formula & space group & system & functional & remark & result \\
\hline
α-ditantalum carbide & - & +3.6% shear deformation between [11-20] and [1-100] & LDA (VWN) & - & density of states within about 0.2 eV of the Fermi energy 0.249 states/eV per atom \\
CuHf$_{3}$N$_{4}$ & Pm-3m, No. 221 & - & BEEF-vdW & - & formation energy per atom -1.22 eV/atom \\
Cr3Si-type Mo$_{3}$Sn & - & - & TM & - & volume 16.4 Å3/atom \\
Nb2V3Fe & R-3m & -3% biaxial strain in the (0001) plane & SCAN & - & density of states within about 0.2 eV of the Fermi energy 0.918 states/eV per atom \\
Sc$_{2}$TiMnAu$_{8}$ & I4/mmm, No. 139 & - & PET-OMat-S (machine-learned potential) & without LO-TO splitting & highest optical phonon frequency at Γ 240 cm⁻¹ \\
SnZrSe$_{3}$Te & P3m1, No. 156 & - & rVV10 & - & volume 28.0 Å3/atom \\
RaCd$_{2}$Sb$_{2}$ & P-3m1, No. 164 & - & PET-MAD-S 1.6 (machine-learned potential) & - & Hill-averaged shear modulus G$_{H}$ 16.83 GPa; polycrystalline Young's modulus (Hill) 44.29 GPa; elastic stiffness c11 70.48 GPa; elastic stiffness c12 21.28 GPa; elastic stiffness c13 23.93 GPa; elastic stiffness c33 82.43 GPa \\
Co$_{2}$Al$_{2}$Ge & P-3m1, No. 164 & - & SevenNet-0 (machine-learned potential) & without LO-TO splitting & highest optical phonon frequency at Γ 329 cm⁻¹ \\